[r2SCAN on HSE06 geometries] α-Al2O3 [R-3c], vacancy of Al next to interstitial H, charge 0, spin 1, about C1 symmetry, nucleus: Al with 6 O at 1.83 to 1.96 Å, 1.87 Å from the atom with the most spin (remark: the ground state is unsure): quadrupole coupling eQVzz/h of ²⁷Al = -1.91 MHz, net spin on the atom (in its Voronoi cell) = -0.007 electrons